{"formula": "Cs2F5Mo", "sg": "P4/mmm", "case": "+0.75% equibiaxial strain in (001)", "xc": "r2SCANh", "remark": "not the ground state", "largest spin moment on one atom [μB]": 2.576}